Task: estimate the PET-OMAD-S (machine-learned potential) result for EuGe2-type calcium disilicide.
Answer: bulk modulus 57 GPa

Task: estimate the SevenNet-0 (machine-learned potential) result for Hf2CSe MAX phase.
Answer: bulk modulus 149 GPa